Crystal, Symmetry, Case, Functional, Remark, Result
the gas-phase dissociative electron attachment e⁻ + InMe → In⁻ + CH3, -, -, B2GP-PLYP-D3(BJ)//ωB97X-D3(BJ), not checked against measurements; an atom's spin-orbit lowering may be too small, thermodynamic energy threshold E_thr at 0 K 1.94 eV
indium gallium zinc oxide, "P2/m, monoclinic", "selenium replacing oxygen, Ga and Zn ordered in rows, charge +4, on the O site with 1 Ga at 1.94 Å and 3 In at 2.21 to 2.23 Å, atom: O with 1 Se at 1.78 Å, 1 Zn at 2.11 Å and 2 In at 2.32 to 2.40 Å, 1.8 Å from the defect", r²SCAN, -, O Bader charge q (ground state) -1.12 e; change in O Bader charge relative to the perfect crystal 0.16 e
wolfram, -, "hydrogen interstitial defect, at the global minimum of its migration energy profile", GGA-PBEsol, this method missed its lab check, lowest principal elastic dipole moment (positive sign: defect expands the lattice) 5.1 eV; median of the three elastic dipole tensor eigenvalues (positive when the crystal tends to expand) 5.5 eV; maximum eigenvalue of the elastic dipole tensor P_ij (positive = expansive) 5.5 eV
AuPb2, "I4/mcm, tetragonal", r2SCAN-optimized geometry, r2SCAN + Boltzmann transport with a constant mean free path, "this method missed its lab check; the bands' parts of the mean Hall coefficient nearly cancel, so unequal scattering could change even its sign", ordinary low-field Hall coefficient R_H for B ∥ a at 295 K (negative for electrons) -2.07 ×10⁻¹⁰ m³/C; ordinary part of the weak-field Hall coefficient at 295 K for H//c (R_H < 0 if electron-like) 1.36 ×10⁻¹⁰ m³/C; directional mean of the ordinary Hall coefficient for ω_cτ ≪ 1 at 295 K (R_H < 0 for electrons) -0.923 ×10⁻¹⁰ m³/C
gas-phase reaction ZrPh4 → ZrPh3 + Ph, -, -, a collision-limit estimate on ωB97M-V//PBE0-D3(BJ), not checked against measurements, log10 of an upper bound on the high-pressure rate constant in s⁻¹ at 200 °C -19.2; log10 of an upper bound on the high-pressure rate constant in s⁻¹ at 300 °C -12.3; log10 of an upper bound on the high-pressure rate constant in s⁻¹ at 400 °C -7.5
gas-phase reaction CH3C(O)OH + Si(NH2)(OSiH3)3 → NH3 + Si(OSiH3)3(OC(O)(CH3)), -, second reactant: a molecular model of an amino group on oxide; surface modeled: silicon oxynitride, transition-state theory with Eckart tunneling on ωB97M-V//ωB97X-D3(BJ), "not checked against measurements; overstated, as the saddle lies below the reactants", log10 of the high-pressure-limit rate constant (cm³ molecule⁻¹ s⁻¹) at 100 °C -15.8; log10 of the high-pressure-limit rate constant (cm³ molecule⁻¹ s⁻¹) at 200 °C -16.1; log10 of the high-pressure-limit rate constant (cm³ molecule⁻¹ s⁻¹) at 300 °C -16.2; log10 of the high-pressure-limit rate constant (cm³ molecule⁻¹ s⁻¹) at 400 °C -16.3
methylated a-SiO2 (SiOCH model) with 2.8 Si-CH3 and 1.4 OH per nm², -, "reaction [C4H10O3P]* + Ru(tmm)(CO)3 → [C4H10O3P]Ru(tmm)(CO)2* + CO (Ru(tmm)(CO)3 = tricarbonyl(trimethylenemethane)ruthenium) at a full inhibitor layer of butylphosphonic acid (bound by BuPO3H2 + OH* → PC4H10O3* + H2O; 0.7 per nm²), slab cell with a surface area of 1.45 nm²", r2SCAN+rVV10, not checked against measurements; an unconfirmed saddle; one patch of a glass that a learned potential made; the slab may have a lower form, apparent barrier (transition state vs. separated reactants) 1.33 eV; barrier height measured from the adsorbed state 1.93 eV
Si(100)-(2×1):H with one H per dimer atom, -, "(dimethylamino)trimethylsilane adsorbed, slab cell with a surface area of 1.18 nm²", r2SCAN+rVV10, -, "shortest nitrogen–hydrogen distance, from the molecule to the surface 2.29 Å"